Calculated properties

We ran PET-OMat-S (machine-learned potential) on K2NiH4 (I4/mmm) and found that its Hill-averaged shear modulus G_H is 7.13 GPa, its Hill Young's modulus E_H is 18.49 GPa, its elastic tensor component C11 is 27.11 GPa, its elastic tensor component C12 is 10.54 GPa, its elastic tensor component C13 is 7.65 GPa and its elastic tensor component C33 is 30.03 GPa.